Calculated properties

In the lab, unstrained ZnO (P63mc) shows a thermal conductivity of 60 W/(m K) (ceramic, 298 K, 0.5% porosity) and a thermal conductivity of 54 W/(m K) (single crystal, along c, 300 K). In the lab, unstrained ZnO (wurtzite, P63mc) shows a thermal conductivity of 60 W/(m K) (in the basal plane). zincite (ZnO) (-1.5% biaxial strain parallel to (10-10)) was studied in PBEsol, where its lowest zone-center optical phonon frequency (negative if imaginary) equals 85.49 cm-1, its mean κ_lat (T = 300 K) equals 44.74 W/(m·K), its in-plane (⊥ c) lattice thermal conductivity at room temperature equals 42.83 W/(m·K), its c-axis lattice thermal conductivity at room temperature equals 48.55 W/(m·K) and its κ_l,avg (300 K, no isotope scattering) equals 49.60 W/(m·K).
Within PET-OMAD-S (machine-learned potential), MgCu6In in P-6m2, no. 187 is found to have a lowest zone-center optical phonon frequency (negative if imaginary) of 77.11 cm-1.
ordered Cd0.5Hg0.25Zn0.25Se in Amm2, no. 38 was studied in Stillinger-Weber (force field), where its lowest zone-center optical phonon frequency (negative if imaginary) equals 61.66 cm-1.
SnB2TiO6 in R-3 (+0.8% biaxial strain in the (11-20) plane) was studied in PBEsol, where its lowest zone-center optical phonon frequency (negative if imaginary) equals -58.29 cm-1, its mean high-frequency relative permittivity equals 5.820 and its directionally averaged long-wavelength refractive index equals 2.413.
ordered In0.75Al0.25As in Pmm2, no. 25 was studied in r2SCAN, where its lowest zone-center optical phonon frequency (negative if imaginary) equals 52.30 cm-1, its mean κ_lat (T = 300 K) equals 16.24 W/(m·K) and its κ_l,avg (300 K, no isotope scattering) equals 16.26 W/(m·K).
ZrHf2SSe5 in P3m1, no. 156 was studied in rVV10, where its lowest zone-center optical phonon frequency (negative if imaginary) equals 18.19 cm-1.
Within r2SCAN, ordered Cd0.75Zn0.25S0.75Te0.25 in P3m1, no. 156 (+3% biaxial strain parallel to (0001)) is found to have a lowest zone-center optical phonon frequency (negative if imaginary) of 25.93 cm-1.
Within HSE06, Ni3Rh in Pm-3m, no. 221 is found to have a lowest zone-center optical phonon frequency (negative if imaginary) of 208.7 cm-1.
LaY3Pd4O10 in Pm, no. 6 (-1.2% biaxial strain parallel to (001)) was studied in PBEsol, where its lowest zone-center optical phonon frequency (negative if imaginary) equals 102.0 cm-1, its mean high-frequency relative permittivity equals 7.414 and its directionally averaged long-wavelength refractive index equals 2.723.
Within PET-OMat-S (machine-learned potential), BeCdGe2As4 in I-42m, no. 121 is found to have a lowest zone-center optical phonon frequency (negative if imaginary) of 63.96 cm-1.
Within r2SCAN, NaScSSe in P3m1, no. 156 is found to have a lowest zone-center optical phonon frequency (negative if imaginary) of 109.8 cm-1.
Hf4AlC2As in P-6m2, no. 187 was studied in MACE-MPA-0 (machine-learned potential), where its lowest zone-center optical phonon frequency (negative if imaginary) equals 58.01 cm-1.
Sc3AlGeO8 in Cm was studied in PBEsol, where its lowest zone-center optical phonon frequency (negative if imaginary) equals 101.8 cm-1, its mean high-frequency relative permittivity equals 4.227 and its directionally averaged long-wavelength refractive index equals 2.056.
PdCuZnAl in F-43m was studied in HSE06, where its lowest zone-center optical phonon frequency (negative if imaginary) equals 125.6 cm-1.
Within MACE-MPA-0 (machine-learned potential), HfZr2C in Cmmm is found to have a lowest zone-center optical phonon frequency (negative if imaginary) of 77.28 cm-1.
CuAgB2S4 in I-4, no. 82 (-1.2% biaxial strain parallel to (100)) was studied in HSE06, where its lowest zone-center optical phonon frequency (negative if imaginary) equals 62.86 cm-1.
Rb3Bi3Te2SSe3 in Cm (on the lattice of K3Bi3Te2SSe3) was studied in PBEsol, where its lowest zone-center optical phonon frequency (negative if imaginary) equals 46.21 cm-1.
CuCd2GaTe4 in I-4, no. 82 was studied in r2SCAN, where its lowest zone-center optical phonon frequency (negative if imaginary) equals 42.04 cm-1.
Within SevenNet-0 (machine-learned potential), Ca2Pd4SiGeBi2 in Amm2 is found to have a lowest zone-center optical phonon frequency (negative if imaginary) of 10.65 cm-1.
Within r2SCAN, TaNbCuAl3 in R3m, no. 160 (uniaxial strain ε = +2% along [1-100]) is found to have a lowest zone-center optical phonon frequency (negative if imaginary) of 119.9 cm-1.
Within r2SCAN, NbW3 in Immm, no. 71 is found to have a lowest zone-center optical phonon frequency (negative if imaginary) of 153.1 cm-1.
CuZn3Te4 in P-43m, no. 215 (+2% biaxial strain parallel to (110)) was studied in MACE-MPA-0 (machine-learned potential), where its lowest zone-center optical phonon frequency (negative if imaginary) equals 52.85 cm-1.
ordered Sc0.75In0.25N in Pmmm, no. 47 (-2.4% biaxial strain parallel to (010)) was studied in r2SCAN, where its lowest zone-center optical phonon frequency (negative if imaginary) equals 151.5 cm-1.
Within HSE06, CdZn2Te3 in P3m1 (at 1.5 GPa) is found to have a lowest zone-center optical phonon frequency (negative if imaginary) of 30.94 cm-1.